formula; case; functional; remark; harmonic wavenumber (intensity-weighted mean) [cm-1]
bare Si(001) slab with the (2×1) reconstruction; band of the rock of GeH3 bonded to Ge (2 modes per cell) at the reacting site after the step GeH4(g) → GeH3* + H* (at neighbouring atoms of two dimers in one row (bare Ge and bare Ge)), 2.4 nm² cell; rev-vdW-DF2; the product may have lower forms; 441